Relaxed structures from a DFT study of P on B's site at the B core of the 30° Shockley partial in BP (F-43m)

They can include metastable forms and reference structures, such as a clean host or a free molecule. Learned potentials proposed many of the starting structures, and made any amorphous part.

The defect in the dipole's cell (B287P289), relaxed in r2SCAN with forces of up to 0.18 eV/Å left:
576
Lattice="17.1489 -15.7539 0.7958 16.2748 15.7539 -0.6512 0 0 12.8304" pbc="T T T"
P 10.003 7.537 -0.248
B 11.875 8.186 -0.159
B 22.991 8.189 -0.197
P 13.765 4.907 -0.105
P 19.327 4.913 -0.085
B 15.619 5.562 -0.084
B 21.164 5.575 -0.127
P 15.604 7.525 -0.098
P 21.151 7.527 -0.136
B 17.457 8.177 -0.093
P 17.466 10.14 -0.072
P 11.894 10.161 -0.141
B 13.769 10.806 -0.082
B 19.316 10.79 -0.089
P 17.535 2.291 -0.014
B 13.813 2.943 -0.049
B 19.368 2.954 -0.039
P 13.821 12.773 -0.02
P 19.344 12.752 -0.037
B 15.693 13.431 0.006
P 10.334 -0.368 0.148
P 15.787 -0.333 0.088
B 12.126 0.312 0.078
B 17.615 0.327 0.069
B 10.369 -2.345 0.245
B 21.464 -2.28 0.217
P 23.418 -5.55 0.363
B 8.579 -5.027 0.379
P 8.582 -3.115 0.375
P 25.29 -2.861 0.404
P 6.719 -5.628 0.469
B 25.291 -4.866 0.451
B 4.907 -2.349 0.572
B 27.232 -2.283 0.708
P 4.962 -0.354 0.704
B 3.18 0.332 0.785
P 32.974 -0.337 0.92
P 27.555 -0.34 0.98
B 31.159 0.338 0.958
P 3.369 2.309 0.956
B 5.269 2.95 1.033
P 5.308 4.921 1.103
B 27.633 3.028 1.203
P 27.629 4.978 1.248
B 7.189 5.551 1.256
B 9.069 8.209 1.324
P 9.144 2.239 1.43
P 25.767 2.552 1.373
P 10.959 4.9 1.421
B 23.927 5.608 1.374
P 23.921 7.55 1.38
B 11 2.929 1.488
B 22.127 2.972 1.507
P 16.553 4.907 1.529
P 22.095 4.93 1.466
B 12.821 5.56 1.479
B 18.398 5.562 1.519
P 12.811 7.531 1.461
P 18.381 7.521 1.507
B 14.674 8.181 1.501
B 20.227 8.174 1.479
P 14.689 10.148 1.524
P 20.23 10.128 1.496
B 16.55 10.8 1.542
P 7.676 -0.541 1.602
B 20.393 0.338 1.65
P 14.757 2.286 1.58
P 20.302 2.3 1.567
B 16.598 2.945 1.578
P 16.594 12.766 1.599
B 18.45 13.424 1.593
P 14.978 -13.432 1.743
B 16.833 -12.771 1.742
P 23.884 -0.354 1.662
P 13.025 -0.345 1.715
P 18.564 -0.329 1.678
B 9.386 0.29 1.719
B 14.853 0.323 1.684
P 16.873 -10.807 1.803
B 18.734 -10.156 1.824
B 13.198 -10.138 1.847
P 18.747 -8.189 1.85
B 15.04 -7.53 1.844
P 15.023 -5.571 1.836
B 16.867 -4.915 1.827
P 16.821 -2.952 1.782
B 13.114 -2.308 1.793
B 18.664 -2.293 1.781
P 13.195 -8.183 1.87
B 20.61 -7.54 1.892
P 20.598 -5.57 1.877
B 11.322 -4.94 1.888
B 22.459 -4.915 1.937
P 11.29 -2.981 1.851
P 22.407 -2.95 1.873
B 24.272 -2.278 1.938
P 24.353 -8.212 2.031
B 9.497 -7.565 1.967
P 9.492 -5.622 1.975
B 7.651 -2.438 1.966
P 25.761 0.502 2.035
P 26.231 -5.553 2.098
B 5.798 -4.982 2.095
P 5.813 -3.037 2.128
B 28.115 -4.929 2.249
P 28.161 -2.96 2.319
B 6.03 0.294 2.28
B 30.06 -2.315 2.389
P 2.272 -0.343 2.371
B 0.456 0.332 2.414
P 30.256 -0.334 2.554
B 28.473 0.345 2.634
P 6.218 2.258 2.629
P 28.52 2.341 2.77
B 8.134 2.868 2.942
P 8.133 4.869 2.903
B 26.7 5.614 2.879
B 24.82 3.116 2.996
P 24.834 5.026 2.979
B 10.004 5.548 2.991
P 10.003 7.537 2.961
B 22.997 8.181 3.011
P 11.957 2.274 3.14
P 23.033 2.337 3.121
P 13.763 4.906 3.103
P 19.33 4.91 3.123
B 15.617 5.56 3.123
B 21.169 5.57 3.081
P 15.604 7.524 3.109
P 21.153 7.525 3.071
B 11.874 8.188 3.05
B 17.458 8.178 3.114
P 17.469 10.141 3.135
P 11.892 10.164 3.071
B 13.766 10.806 3.13
B 19.322 10.794 3.118
P 17.539 2.289 3.193
B 13.808 2.94 3.16
B 19.372 2.949 3.169
P 13.814 12.774 3.195
P 19.36 12.757 3.168
B 15.685 13.431 3.219
P 17.734 -13.438 3.335
P 15.801 -0.333 3.293
P 21.268 -0.321 3.299
B 12.07 0.312 3.307
B 17.631 0.326 3.275
B 23.054 0.362 3.257
B 14.084 -12.76 3.375
B 19.606 -12.777 3.363
P 14.107 -10.799 3.434
P 19.655 -10.812 3.429
B 15.957 -10.149 3.418
P 15.964 -8.186 3.444
P 17.801 -5.57 3.441
B 14.092 -4.921 3.44
P 14.051 -2.96 3.398
P 19.604 -2.952 3.411
B 15.884 -2.297 3.374
B 21.45 -2.284 3.437
P 10.238 -0.375 3.378
B 21.528 -10.168 3.491
P 10.428 -8.2 3.546
P 21.547 -8.193 3.512
B 12.268 -7.538 3.487
B 17.817 -7.534 3.45
P 12.255 -5.584 3.481
B 19.654 -4.917 3.463
B 10.355 -2.332 3.458
B 23.418 -7.542 3.604
P 23.417 -5.556 3.575
B 8.554 -4.962 3.592
P 8.542 -3 3.592
P 25.297 -2.881 3.622
P 6.717 -5.623 3.677
B 25.292 -4.878 3.659
B 4.94 -2.351 3.778
B 27.232 -2.275 3.914
P 5.081 -0.372 3.886
B 3.252 0.322 3.964
P 32.951 -0.336 4.149
B 25.778 0.523 4.061
P 27.496 -0.312 4.205
B 31.132 0.338 4.199
P 3.382 2.302 4.156
B 5.276 2.941 4.229
P 5.313 4.917 4.305
B 27.618 3.03 4.405
P 25.788 2.418 4.506
P 27.626 4.972 4.455
B 7.192 5.549 4.462
B 9.068 8.209 4.533
P 9.118 2.229 4.644
P 10.953 4.894 4.63
B 23.923 5.612 4.612
P 23.92 7.552 4.605
B 10.987 2.92 4.698
B 22.117 2.969 4.731
P 16.553 4.906 4.736
P 22.092 4.929 4.683
B 12.817 5.556 4.687
B 18.397 5.561 4.726
P 12.81 7.527 4.668
P 18.381 7.52 4.714
B 14.674 8.179 4.708
B 20.226 8.172 4.686
P 14.691 10.146 4.73
P 20.228 10.126 4.705
B 16.553 10.799 4.747
P 24.133 -0.28 4.809
P 14.758 2.286 4.784
P 20.295 2.298 4.785
B 16.598 2.944 4.784
P 16.598 12.764 4.803
B 18.456 13.424 4.795
P 13.04 -0.344 4.904
P 18.549 -0.331 4.905
B 14.862 0.323 4.879
B 20.366 0.334 4.888
P 14.969 -13.432 4.963
B 16.827 -12.77 4.955
P 16.871 -10.806 5.014
B 18.732 -10.153 5.033
P 15.021 -5.572 5.045
B 16.866 -4.916 5.036
P 16.818 -2.954 4.992
B 13.117 -2.308 4.995
B 18.658 -2.295 4.993
B 9.281 0.279 4.984
B 13.193 -10.138 5.056
P 13.194 -8.184 5.079
P 18.748 -8.186 5.059
B 15.039 -7.531 5.053
B 20.612 -7.535 5.101
P 20.603 -5.564 5.086
B 11.324 -4.942 5.09
B 22.467 -4.901 5.145
P 11.295 -2.982 5.052
P 22.432 -2.926 5.078
B 24.299 -2.234 5.13
P 24.354 -8.214 5.238
B 9.497 -7.566 5.164
P 9.493 -5.624 5.163
P 26.228 -5.553 5.31
B 5.794 -4.986 5.307
B 7.627 -2.429 5.264
P 5.801 -3.044 5.353
B 28.109 -4.921 5.461
P 28.146 -2.946 5.536
B 30.043 -2.309 5.603
P 2.301 -0.343 5.556
B 0.484 0.332 5.603
B 5.92 0.312 5.55
P 7.621 -0.534 5.663
P 30.172 -0.326 5.789
P 6.195 2.27 5.849
B 28.334 0.366 5.879
P 28.478 2.341 5.987
P 8.129 4.872 6.113
B 26.702 5.607 6.088
B 8.125 2.876 6.153
B 24.885 2.973 6.192
P 24.866 4.943 6.179
B 10.003 5.547 6.2
P 10.003 7.535 6.168
B 22.991 8.19 6.219
P 11.965 2.274 6.343
P 23.064 2.317 6.321
P 13.764 4.906 6.31
P 19.325 4.91 6.332
B 15.618 5.56 6.331
B 21.163 5.573 6.29
P 15.604 7.524 6.317
P 21.15 7.527 6.279
B 11.875 8.186 6.256
B 17.457 8.177 6.322
P 17.467 10.139 6.342
P 11.894 10.161 6.275
B 13.769 10.805 6.334
B 19.317 10.791 6.326
B 23.188 0.361 6.426
P 17.532 2.288 6.403
B 13.811 2.942 6.366
B 19.364 2.95 6.379
P 13.819 12.772 6.396
P 19.345 12.753 6.377
B 15.693 13.43 6.421
P 17.742 -13.438 6.538
P 15.784 -0.335 6.505
P 21.35 -0.32 6.483
B 12.127 0.312 6.494
B 17.609 0.324 6.487
B 14.06 -12.765 6.59
B 19.613 -12.779 6.564
P 14.099 -10.802 6.644
P 19.658 -10.813 6.633
B 15.952 -10.15 6.627
P 17.803 -5.569 6.648
B 14.088 -4.921 6.649
P 14.045 -2.96 6.607
P 19.612 -2.948 6.615
B 15.877 -2.299 6.583
B 21.462 -2.282 6.638
P 10.336 -0.372 6.564
B 21.531 -10.171 6.696
P 15.963 -8.187 6.652
P 21.549 -8.194 6.719
B 12.265 -7.539 6.695
B 17.817 -7.533 6.658
P 12.25 -5.584 6.689
B 19.657 -4.913 6.67
B 10.371 -2.347 6.661
P 10.422 -8.198 6.754
B 23.418 -7.54 6.81
P 23.418 -5.552 6.781
B 8.579 -5.027 6.794
P 8.583 -3.115 6.791
P 25.29 -2.865 6.831
P 6.719 -5.628 6.884
B 25.288 -4.868 6.868
B 4.909 -2.349 6.987
B 27.21 -2.255 7.139
P 4.966 -0.354 7.117
B 3.186 0.331 7.197
P 32.976 -0.337 7.335
B 31.161 0.337 7.378
P 3.372 2.309 7.37
B 5.27 2.95 7.447
P 27.369 -0.284 7.498
P 5.309 4.92 7.518
B 27.6 3.026 7.639
P 27.621 4.967 7.669
B 7.19 5.551 7.671
B 9.069 8.21 7.739
P 9.143 2.238 7.843
P 25.768 2.397 7.829
P 10.959 4.898 7.837
B 23.927 5.612 7.791
P 23.921 7.551 7.796
B 10.999 2.927 7.904
B 22.129 2.972 7.924
P 16.552 4.906 7.945
P 22.096 4.929 7.882
B 12.821 5.559 7.894
B 18.397 5.563 7.934
P 12.811 7.529 7.876
P 18.381 7.522 7.922
B 14.674 8.18 7.916
B 20.227 8.175 7.894
P 14.69 10.147 7.938
P 20.23 10.129 7.911
P 7.677 -0.544 8.017
P 14.754 2.285 7.995
P 20.304 2.299 7.982
B 16.596 2.944 7.993
B 16.552 10.8 7.956
P 16.596 12.765 8.012
B 18.452 13.424 8.006
P 13.023 -0.345 8.13
P 18.561 -0.329 8.094
P 24.068 -0.275 8.092
B 9.386 0.289 8.134
B 14.85 0.322 8.099
B 20.387 0.335 8.066
P 14.977 -13.433 8.163
B 16.833 -12.771 8.157
P 16.874 -10.807 8.219
B 18.734 -10.155 8.239
B 16.867 -4.915 8.243
P 16.82 -2.953 8.197
B 13.113 -2.308 8.209
B 18.662 -2.294 8.195
B 13.189 -10.139 8.266
P 13.193 -8.185 8.287
P 18.748 -8.188 8.265
B 15.038 -7.531 8.26
B 20.611 -7.537 8.308
P 15.022 -5.572 8.252
P 20.601 -5.565 8.292
B 11.322 -4.941 8.304
P 11.291 -2.983 8.267
P 22.425 -2.93 8.285
B 24.278 -2.232 8.343
P 24.354 -8.212 8.446
B 9.497 -7.564 8.383
P 9.492 -5.621 8.391
B 22.462 -4.902 8.351
B 7.651 -2.439 8.382
B 25.76 0.536 8.397
P 26.232 -5.553 8.513
B 5.798 -4.981 8.51
P 5.813 -3.037 8.543
B 28.116 -4.924 8.663
P 28.158 -2.953 8.728
B 6.031 0.293 8.696
B 30.06 -2.314 8.802
P 2.28 -0.343 8.781
B 0.469 0.332 8.823
P 30.255 -0.334 8.963
B 28.475 0.34 9.035
P 6.218 2.257 9.044
P 28.522 2.334 9.182
P 8.133 4.868 9.318
B 26.699 5.618 9.294
B 8.134 2.866 9.356
B 24.835 3.118 9.392
P 24.838 5.019 9.386
B 10.005 5.547 9.407
P 10.004 7.537 9.375
B 22.997 8.184 9.425
P 23.05 2.338 9.53
P 13.762 4.905 9.519
P 19.33 4.912 9.537
B 15.616 5.561 9.539
B 21.169 5.574 9.495
P 15.604 7.525 9.524
P 21.153 7.528 9.486
B 11.875 8.187 9.464
B 17.458 8.179 9.529
P 17.469 10.142 9.549
P 11.894 10.163 9.482
B 13.768 10.806 9.543
B 19.322 10.794 9.533
B 23.083 0.359 9.637
P 11.956 2.273 9.555
P 17.539 2.29 9.608
B 13.806 2.939 9.576
B 19.373 2.953 9.582
P 13.819 12.772 9.604
P 19.36 12.758 9.582
B 15.69 13.431 9.631
P 17.739 -13.438 9.748
P 15.799 -0.333 9.708
P 21.295 -0.314 9.7
B 12.067 0.311 9.722
B 17.627 0.326 9.688
B 14.082 -12.76 9.792
B 19.609 -12.776 9.776
P 14.108 -10.799 9.848
P 19.657 -10.811 9.843
B 15.957 -10.148 9.833
P 14.05 -2.96 9.813
P 19.609 -2.949 9.823
B 15.883 -2.297 9.789
B 21.454 -2.277 9.844
P 10.234 -0.376 9.792
B 21.53 -10.167 9.905
P 15.965 -8.185 9.859
P 21.548 -8.191 9.927
B 12.268 -7.537 9.902
B 17.818 -7.532 9.865
P 12.256 -5.584 9.896
P 17.803 -5.568 9.855
B 14.092 -4.921 9.856
B 19.655 -4.913 9.876
B 10.355 -2.332 9.873
P 10.428 -8.199 9.961
B 23.418 -7.538 10.017
P 23.42 -5.55 9.986
B 8.555 -4.963 10.007
P 8.543 -3.003 10.006
P 25.305 -2.874 10.025
P 6.717 -5.622 10.092
B 25.294 -4.871 10.071
B 4.94 -2.351 10.193
B 27.238 -2.269 10.324
P 5.082 -0.373 10.302
B 25.804 0.53 10.295
B 3.254 0.321 10.379
P 27.489 -0.301 10.577
P 32.967 -0.337 10.554
B 31.16 0.337 10.592
P 3.383 2.302 10.57
B 5.276 2.941 10.644
P 5.313 4.917 10.72
B 27.621 3.033 10.81
P 25.799 2.39 10.882
P 27.63 4.972 10.865
B 7.192 5.549 10.876
B 9.069 8.211 10.947
P 10.954 4.894 11.046
B 23.924 5.618 11.014
P 23.921 7.556 11.017
P 9.119 2.228 11.061
B 10.987 2.919 11.114
B 22.125 2.977 11.134
P 22.094 4.934 11.095
B 12.818 5.557 11.102
B 18.398 5.563 11.14
P 12.81 7.528 11.083
P 18.381 7.521 11.129
B 14.674 8.179 11.124
B 20.226 8.173 11.101
P 14.691 10.146 11.145
P 20.227 10.126 11.121
P 24.176 -0.27 11.176
P 14.759 2.286 11.2
P 20.3 2.303 11.195
B 16.6 2.945 11.199
P 16.553 4.907 11.151
B 16.553 10.8 11.163
P 16.599 12.765 11.217
B 18.456 13.424 11.21
P 13.039 -0.344 11.32
P 18.554 -0.328 11.314
B 14.861 0.322 11.294
B 20.374 0.341 11.284
P 14.981 -13.433 11.37
B 16.834 -12.77 11.367
P 16.874 -10.806 11.427
B 18.734 -10.152 11.447
P 16.819 -2.952 11.406
B 13.117 -2.308 11.41
B 18.66 -2.292 11.404
B 9.278 0.278 11.402
B 13.194 -10.136 11.469
P 13.196 -8.183 11.493
P 18.749 -8.185 11.473
B 15.04 -7.529 11.467
B 20.612 -7.533 11.515
P 15.022 -5.57 11.46
P 20.604 -5.561 11.499
B 11.324 -4.941 11.506
B 16.867 -4.914 11.45
P 11.294 -2.982 11.466
P 22.437 -2.92 11.487
B 24.303 -2.224 11.53
B 9.498 -7.564 11.578
P 9.494 -5.623 11.579
B 22.468 -4.896 11.556
P 24.354 -8.213 11.652
P 26.23 -5.55 11.72
B 5.793 -4.987 11.722
B 7.625 -2.431 11.678
P 5.799 -3.045 11.769
B 28.114 -4.925 11.872
P 28.158 -2.952 11.933
B 30.053 -2.31 12.012
P 2.301 -0.343 11.972
B 0.485 0.332 12.017
B 5.917 0.311 11.968
P 7.618 -0.54 12.08
P 30.21 -0.327 12.173
B 28.393 0.372 12.211
P 6.193 2.27 12.266
P 28.499 2.342 12.376
P 8.129 4.872 12.528
B 26.706 5.609 12.495
B 8.124 2.875 12.569
B 24.877 2.984 12.553
P 24.865 4.957 12.582
B 10.003 5.548 12.615
P 23.063 2.326 12.729
B 23.19 0.375 12.785
P 11.966 2.275 12.758
P 21.344 -0.317 12.881
P 17.744 -13.438 12.952
B 14.073 -12.763 12.996
B 19.614 -12.779 12.98
P 19.659 -10.812 13.048
B 15.956 -10.149 13.041
P 14.046 -2.959 13.022
P 19.612 -2.946 13.029
B 15.879 -2.297 12.997
P 14.105 -10.801 13.053
B 21.532 -10.17 13.111
P 15.965 -8.185 13.066
P 21.549 -8.193 13.133
B 12.267 -7.538 13.109
B 17.818 -7.532 13.073
P 12.251 -5.583 13.104
P 17.804 -5.567 13.062
B 14.089 -4.92 13.064
B 19.658 -4.913 13.083
P 10.423 -8.195 13.167
B 23.419 -7.54 13.225
